Simulation summary

At the r²SCAN level, CaRbH2F [P4/mmm, tetragonal] shows an electron effective mass mn* (density of states) of 0.52 mₑ, a conduction band effective density of states Nc at 300 K of 9.3e+18 cm^-3, an energy offset of the second conduction band from the first of 1.86 eV, a hole effective mass of 1.3 mₑ, a valence band DOS mass of 2.2 mₑ and a 300 K effective density of valence-band states NV of 8.2e+19 cm^-3. According to r2SCAN+U, Cr3LiO8 [C2/m, monoclinic] has an electron effective mass mn* (density of states) of 7.0 mₑ, a conduction band effective density of states Nc at 300 K of 4.7e+20 cm^-3, an energy separation to the next conduction band of the same spin of 0.02 eV, a hole effective mass of 13 mₑ, a valence band DOS mass of 15 mₑ and a 300 K effective density of valence-band states NV of 1.5e+21 cm^-3.